crystal & space group & system & functional & remark & result \\
\hline
diamond cubic silicon & - & W interstitial defect ($\mathrm{W_{i}}$), total spin moment of 1 μB in the +1 charge state and 0 μB in the 0 charge state & HISS & other motions may carry the capture; such barriers missed their lab check, and real ones can be far lower & Marcus activation energy for electron capture by the defect in charge state +1 1.34 eV \\
baddeleyite (zirconia) & - & Zr-site Cr ($\mathrm{Cr_{Zr}}$), total spin moment of 1 μB in the +1 charge state and 2 μB in the 0 charge state & HISS & the carrier changes its orbital on the way; the host also self-traps holes; such barriers missed their lab check, and real ones can be far lower & Marcus hole-capture barrier, q = 0 0.03 eV \\
wurtzite gallium nitride & P6$_{3}$mc, No. 186 & N-site Si ($\mathrm{Si_{N}}$), total spin moment of 0 μB in the +3 charge state and 1 μB in the +2 charge state & HSE06 & it has rearranged away from the named sites; one charge is never the lowest (negative U); the same atoms are lower as another defect; such barriers missed their lab check, and real ones can be far lower & Marcus activation energy for electron capture by the defect in charge state +3 0.48 eV; hole capture barrier E$_{b}$ (classical, CCD, initial charge state q = +2) 0.33 eV; Marcus hole-capture barrier, q = +2 0.28 eV \\
monoclinic hafnium oxide & P2$_{1}$/c, No. 14 & Hf-site Na ($\mathrm{Na_{Hf}}$), total spin moment of 2 μB in the +1 charge state and 1 μB in the 0 charge state & HISS & the same atoms are lower as another defect; one vibration describes it poorly; from an extrapolated curve; such barriers missed their lab check, and real ones can be far lower & Marcus activation energy for electron capture by the defect in charge state +1 2.34 eV \\
InGaZnO$_{4}$ (IGZO) & P2/m, No. 10 & Zn monovacancy ($\mathrm{V_{Zn}}$), ordered cations, spin moment of 0 μB in the 0 charge state and 1 μB in the -1 charge state, with the 0 state in a metastable geometry & HSE06 & one charge is never the lowest (negative U); may be a broken-symmetry spin state; the carrier changes its orbital on the way; from an extrapolated curve; such barriers missed their lab check, and real ones can be far lower & Marcus activation energy for electron capture by the defect in charge state 0 0.51 eV; hole capture barrier E$_{b}$ (classical, CCD, initial charge state q = -1) 0.01 eV; Marcus hole-capture barrier, q = -1 0.01 eV \\
β-gallium oxide & - & O monovacancy adjacent to an O monovacancy ($\mathrm{V_{O}}$–$\mathrm{V_{O}}$), at O sites with 3 Ga neighbors (average 1.87 Å) and 3 Ga neighbors (average 1.87 Å), spin moment 1 μB in the +1 charge state and 0 μB in the 0 charge state, with the +1 charge state in a metastable structure & HISS & one charge is never the lowest (negative U); the host also self-traps holes; such barriers missed their lab check, and real ones can be far lower & Marcus hole-capture barrier, q = 0 0.21 eV \\
4H-SiC & P63mc & O on C's site next to a vacancy of Si, on the hexagonal site of C and the quasi-cubic site of Si, net spin 2 μB at charge 0 and 1 μB at charge -1 & DD-r2SCAN & such barriers missed their lab check, and real ones can be far lower & Marcus activation energy for electron capture by the defect in charge state 0 0.75 eV; Marcus hole-capture barrier, q = -1 2.27 eV \\
bixbyite indium oxide & - & O monovacancy adjacent to a H interstitial defect ($\mathrm{V_{O}}$–$\mathrm{H_{i}}$), spin-polarized, total moment 1 μB at charge state +2 and 0 μB at charge state +1, not the lowest-energy structure but a metastable one at charge state +2 & HISS & one charge is never the lowest (negative U); the pair isn't bound at some charges; one vibration describes it poorly; from an extrapolated curve; such barriers missed their lab check, and real ones can be far lower & Marcus activation energy for electron capture by the defect in charge state +2 0.04 eV \\
α-Al2O3 & R-3c & interstitial O, net spin 1 μB at charge +1 and 0 μB at charge 0 & DD-r2SCAN & the carrier changes its orbital on the way; such barriers missed their lab check, and real ones can be far lower & Marcus hole-capture barrier, q = 0 0.02 eV \\
wurtzite AlN & P63mc & Hg on Al's site, net spin 2 μB at charge +1 and 1 μB at charge 0 & HSE06 & such barriers missed their lab check, and real ones can be far lower & Marcus hole-capture barrier, q = 0 0.00 eV \\
cubic gallium arsenide & - & Ga monovacancy ($\mathrm{V_{Ga}}$), total spin moment of 2 μB in the -1 charge state and 1 μB in the -2 charge state & HISS & such barriers missed their lab check, and real ones can be far lower & Marcus activation energy for electron capture by the defect in charge state -1 0.57 eV; Marcus hole-capture barrier, q = -2 0.16 eV \\
Si$_{2}$N$_{2}$O (disilicon dinitride oxide) & Cmc2$_{1}$, No. 36 & O monovacancy ($\mathrm{V_{O}}$), total spin moment of 0 μB in the +2 charge state and 1 μB in the +1 charge state & HSE06 & one charge is never the lowest (negative U); such barriers missed their lab check, and real ones can be far lower & Marcus activation energy for electron capture by the defect in charge state +2 0.90 eV; hole capture barrier E$_{b}$ (classical, CCD, initial charge state q = +1) 0.02 eV; Marcus hole-capture barrier, q = +1 0.03 eV \\
ordered Hf$_{0.5}$Zr$_{0.5}$O$_{2}$ & Pc, No. 7 & Hf-site Mg ($\mathrm{Mg_{Hf}}$), total spin moment of 1 μB in the -1 charge state and 0 μB in the -2 charge state & DD-r2SCAN & one charge is never the lowest (negative U); from an extrapolated curve; such barriers missed their lab check, and real ones can be far lower & Marcus activation energy for electron capture by the defect in charge state -1 2.01 eV \\
β-silicon nitride & - & Si self-interstitial ($\mathrm{Si_{i}}$), total spin moment of 1 μB in the +1 charge state and 0 μB in the 0 charge state & DD-r2SCAN & the spin is unsure; such barriers missed their lab check, and real ones can be far lower & Marcus activation energy for electron capture by the defect in charge state +1 0.79 eV \\
zinc-blende SiGe & F-43m & vacancy of Ge, an ordered alloy, net spin 0 μB at charge 0 and 1 μB at charge -1 & r²SCAN & the same atoms are lower as another defect; the spin is unsure; such barriers missed their lab check, and real ones can be far lower & Marcus activation energy for electron capture by the defect in charge state 0 0.32 eV; Marcus hole-capture barrier, q = -1 0.18 eV \\
α-quartz silica & - & O monovacancy adjacent to a Si monovacancy ($\mathrm{V_{O}}$–$\mathrm{V_{Si}}$), spin-polarized, total moment 0 μB at charge state +2 and 1 μB at charge state +1, not the lowest-energy structure but a metastable one at charge state +1 & HSE06 & one charge is never the lowest (negative U); an unsure charge correction; the carrier changes its orbital on the way; such barriers missed their lab check, and real ones can be far lower & Marcus activation energy for electron capture by the defect in charge state +2 0.39 eV; hole capture barrier E$_{b}$ (classical, CCD, initial charge state q = +1) 0.56 eV; Marcus hole-capture barrier, q = +1 0.15 eV \\
HfSiO4 & I41/amd & vacancy of O, net spin 0 μB at charge 0 and 1 μB at charge -1 & HSE06 & one charge is never the lowest (negative U); the carrier changes its orbital on the way; such barriers missed their lab check, and real ones can be far lower & Marcus activation energy for electron capture by the defect in charge state 0 0.04 eV \\
diamond-cubic Ge & Fd-3m & O on Ge's site, net spin 0 μB at charge 0 and 1 μB at charge -1 & DD-r2SCAN & it has rearranged away from the named sites; such barriers missed their lab check, and real ones can be far lower & Marcus activation energy for electron capture by the defect in charge state 0 0.39 eV; Marcus hole-capture barrier, q = -1 0.07 eV \\